r²SCAN gives ScTa24As16S16 (Pm) a D<sub>calc</sub> of 9.64 g/cm3, an E<sub>compound</sub> − E<sub>competing</sub> phases of 142 meV atom⁻¹, a cohesive energy of 5.87 eV/atom and a density of states at the Fermi energy of 0.28 per eV per atom. r²SCAN predicts that Li<sub>2</sub>Pt<sub>3</sub>As (R-3m) has a formation energy of -0.58 eV/atom. r²SCAN predicts that the Hf<sub>10</sub>Ge<sub>7</sub>(2-1-12) surface (P-31m) has an electron work function of 3.99 eV. PBEsol gives WAl<sub>4</sub>Si<sub>2</sub> (Cmcm) an atomic volume of 16.0 Å³ per atom. a learned potential, on slabs that it relaxed and DFT didn't gives BaVReO<sub>7</sub> (P2<sub>1</sub>) a weighted surface energy ⟨γ⟩ from the Wulff construction (slabs optimised with an ML potential, not with DFT) of 0.49 J/m^2, a fractional contribution of the dominant facet family to the Wulff surface area, using MLFF-relaxed rather than DFT-relaxed slabs of 24 %, a flatness of the Wulff construction from slabs optimized with a machine-learned interatomic potential and not with DFT of 1.06, a Wulff shape elongation (MLIP-relaxed slabs, no DFT relaxation) of 1.26 and a sphericity Ψ of the Wulff construction from slabs optimized with a machine-learned interatomic potential and not with DFT of 0.92. r²SCAN predicts that Ba<sub>4</sub>Te<sub>3</sub> (R-3m) has an atomic volume of 49.5 Å³ per atom. r²SCAN predicts that the SrIrGa<sub>4</sub>(001) surface (Pmma) has an electron work function of 2.91 eV. r²SCAN gives the (001) surface of FeCo2Si3 (Pnma) an electron work function of 4.64 eV. r²SCAN gives the Lu<sub>2</sub>Zn<sub>4</sub>HfO<sub>4</sub>S<sub>5</sub>(601) surface (C222) an E<sub>surf</sub> of 0.78 J/m^2. r²SCAN gives Ni<sub>2</sub>Pt<sub>3</sub>Si<sub>3</sub> (Pbam) a shear modulus G of 30 GPa and an elastic modulus (E) of 84 GPa. r²SCAN predicts that MgSiP<sub>2</sub> (P4<sub>1</sub>2<sub>1</sub>2) has a lowest antisite pair formation energy of 1.53 eV. r²SCAN+U gives KCa<sub>8</sub>Cu<sub>7</sub>F<sub>32</sub> (Cmmm) a formation energy of -3.07 eV/atom. r²SCAN predicts that the BiP<sub>9</sub>(010) surface (P2<sub>1</sub>/m) has an E<sub>surf</sub> of 0.05 J/m^2. r²SCAN predicts that Hf<sub>9</sub>Mo<sub>4</sub>P (P6<sub>3</sub>/mmc) has a total magnetic moment per atom of 0.00 μB per atom. r²SCAN gives the Zn<sub>2</sub>BeO<sub>3</sub>(132) surface (Imm2) an E<sub>surf</sub> of 1.17 J/m^2. r²SCAN gives MgCdPtO<sub>4</sub> (P1) a D<sub>calc</sub> of 7.71 g/cm3, an E<sub>compound</sub> − E<sub>competing</sub> phases of 19 meV atom⁻¹ and a cohesive energy of 4.33 eV/atom.